[r2SCAN] MgZn2F6 (P42/mnm): cv at 298 K = 0.705 J g⁻¹ K⁻¹
[r²SCAN+rVV10] monoclinic lead metavanadate (No. 12): cv at 298 K = 0.412 J g⁻¹ K⁻¹
[r2SCAN] orthorhombic Dy₂HfS₅ (No. 62): cv at 298 K = 0.275 J g⁻¹ K⁻¹
[r2SCAN] rhombohedral Sr₃Lu₄O₉ (No. 146): cv at 298 K = 0.304 J g⁻¹ K⁻¹
[r2SCAN] kyawthuite (bismuth antimonate) (No. 15): cv at 298 K = 0.295 J g⁻¹ K⁻¹
[r2SCAN] tetragonal BeGeAs₂ (No. 122): cv at 298 K = 0.367 J g⁻¹ K⁻¹
[r²SCAN+rVV10] rhombohedral Ba₂AgP (No. 166): cv at 298 K = 0.235 J g⁻¹ K⁻¹
[r2SCAN] orthorhombic BaSr₃Si₂ (No. 26): cv at 298 K = 0.317 J g⁻¹ K⁻¹
[r2SCAN] triclinic Cu₂ZnSnSeS₃ (No. 1): cv at 298 K = 0.379 J g⁻¹ K⁻¹
[r2SCAN] triclinic Ho₂Cu(SO₄)₂(TeO₃)₂ (No. 2): cv at 298 K = 0.395 J g⁻¹ K⁻¹
[r²SCAN+U] CaVF5 (C2/c): cv at 298 K = 0.784 J g⁻¹ K⁻¹
[r²SCAN+rVV10] triclinic magnesium hexafluoroantimonate (No. 2): cv at 298 K = 0.600 J g⁻¹ K⁻¹
[r2SCAN] ThGeO4 (I41/a): cv at 298 K = 0.308 J g⁻¹ K⁻¹
[r2SCAN] orthorhombic lanthanum borate (No. 62): cv at 298 K = 0.422 J g⁻¹ K⁻¹
[r²SCAN+rVV10] orthorhombic C₄H₁₄F₅N₂Sc (No. 72): cv at 298 K = 1.14 J g⁻¹ K⁻¹
[r2SCAN] monoclinic MgCd₂O₃ (No. 9): cv at 298 K = 0.407 J g⁻¹ K⁻¹
[r²SCAN+rVV10] orthorhombic Sr₂CaP₂ (No. 36): cv at 298 K = 0.423 J g⁻¹ K⁻¹
[r2SCAN] cubic ZrIrBi (No. 216): cv at 298 K = 0.146 J g⁻¹ K⁻¹
[r²SCAN+rVV10] triclinic GaPSe₂S₂ (No. 1): cv at 298 K = 0.408 J g⁻¹ K⁻¹
[r²SCAN+rVV10] sulvanite-type Cu₃NbTe₄: cv at 298 K = 0.240 J g⁻¹ K⁻¹
[r2SCAN] monoclinic ZnAl₄O₇ (No. 15): cv at 298 K = 0.693 J g⁻¹ K⁻¹
[r2SCAN] rhombohedral titanium(IV) sulfate (No. 146): cv at 298 K = 0.726 J g⁻¹ K⁻¹
[r²SCAN+rVV10] orthorhombic bromine monochloride (No. 63): cv at 298 K = 0.412 J g⁻¹ K⁻¹
[r²SCAN+rVV10] rhombohedral CaSb₂Te₄ (No. 166): cv at 298 K = 0.215 J g⁻¹ K⁻¹